Simulation summary

1. alpha-Al2O3 [R-3c, rhombohedral], C atom occupying an O lattice site complexed with a C atom occupying an O lattice site, charge 0, spin 1, about C1 symmetry, nucleus: Al with 3 O at 1.77 to 1.83 Å and 2 C at 1.94 to 1.98 Å, 1.94 Å from the atom with the most spin: PBEsol on HSE06 geometries aluminum-27 nuclear quadrupole coupling eQV_zz/h -9.90 MHz, site spin magnetisation (Voronoi-cell integration) 0.100 electrons
2. wurtzite AlN [P6_3mc, hexagonal], Ni atom occupying an Al lattice site, charge -1, spin 1, about Cs symmetry, nucleus: Al with 4 N at 1.84 to 1.91 Å, 3.09 Å from the atom with the most spin, mean of 2 alike: HSE06 aluminum-27 nuclear quadrupole coupling eQV_zz/h -4.55 MHz, EFG asymmetry parameter η 0.40, site spin magnetisation (Voronoi-cell integration) 0.003 electrons, Ns↑ − Ns↓ in the atom's PAW sphere 0.001 electrons, p-orbital spin population in the atom's PAW sphere 0.001 electrons, d-orbital spin population in the atom's PAW sphere 0.001 electrons